* LuCu2In in #225, in the LuAu2In lattice: DFT-r2SCAN electron-phonon coupling constant λ 0.642, electronic MFP λe (T = 300 K) 5.398 nm
* Hf2ZrPt in #123: DFT-HSE06 (remark: doubtful: it includes the strain energy of another functional's geometry) formation energy per atom -0.58 eV per atom
* K2CaHfS4 in #10: optB86b-vdW B0 48 GPa
* InGa2BN4 in #160: DFT (LDA) formation energy per atom -0.46 eV per atom
* TaVSi2P2 in #99, in the TaVSi2As2 lattice: PET-OMat-S (machine-learned potential) lowest Γ-point phonon frequency excluding acoustic modes (imaginary reported as negative) 139.3 cm⁻¹
* Sn2TiSiO6 in #146: r2SCAN+rVV10 mh* (harmonic average over directions) 0.434 mₑ
* TiMnRhGe in #216: DFT-PBEsol Hill shear modulus 107.7 GPa, E_Hill 279.0 GPa, second-order elastic constant C11 376.6 GPa, second-order elastic constant C12 152.9 GPa, second-order elastic constant C44 105.0 GPa
* beta-HfMo2O8 in C2/c, +1% biaxial strain in the (001) plane: DFT-HSE06 calculated band-gap energy 4.34 eV